Calculated properties

| formula | case | method | remark | max. Si(OH) restoring force [eV/Å] | upward displacement of the Si(OH) at maximum restoring force [Å] | θ of ejected Si(OH) (from the normal, on clearing the surface) [°] | in-plane translational energy of Si(OH) on leaving the surface [eV] | KE_rot + KE_vib of Si(OH) as it clears the surface [eV] | kinetic energy Ek of the slab as the Si(OH) comes free of the surface [eV] |
|---|---|---|---|---|---|---|---|---|---|
| reconstructed amorphous SiO2 with OH | recoil ejection of Si(OH) from the surface, one run with Si(OH) recoiling as a unit at an initial 25.65 eV along the outward normal, bound to the surface by 3 Si–O bonds, its Si starting 1.69 Å below the uppermost atom, 1.45 nm² supercell at 0 K | r²SCAN molecular dynamics | a learned potential made the glass | 11.83 | 1.01 | 31 | 1.10 | 0.60 | 2.32 |